{"compound": "Cl2 adsorbed on α-quartz SiO2(0001) with 9.7 geminal silanols per nm²", "system": "coverage 0.70 per nm², intact", "method": "r2SCAN+rVV10", "closest nonbonded contact between adsorbate Cl and surface O [Å]": 2.94, "largest change in Cl–Cl bond distance upon adsorption [Å]": 0.006}